DFT results

Ga6PAs4Sb in Cm, neutral Ga self-interstitial (Ga_i), 36-atom supercell / r2SCAN / largest shift of a host atom: 0.132 Å
Co2CrGe Heusler alloy, (110) face, 6.0 Å thick layer / HSE06 (remark: doubtful) / work function: 4.4 eV
CoRh2Fe in I-4m2 / PBEsol (remark: without LO-TO splitting) / highest zone-center phonon: 246 cm⁻¹
Pb2Sn2SeTe3 in C2/m, (010) surface, 11.1 Å film / HISS / electron affinity: 4.2 eV